| compound | symmetry | case | method | result |
|---|---|---|---|---|
| Ba2SrPd | Immm | Cd substituting for Pd, 11.1% Cd | r2SCAN+SOC | density of states within about 0.4 eV of the Fermi energy 0.846 states/eV per atom |
| tetragonal C3 Hf4 N1 | No. 123 | - | PBEsol | elastic constant C33 550.3 GPa; elastic constant C44 187.8 GPa; Voigt-Reuss-Hill Poisson ratio ν_VRH 0.191; v_L (polycrystal) 6.319 km s⁻¹; isotropic aggregate V_S 3.908 km s⁻¹; Debye temperature from elastic constants 559.9 K |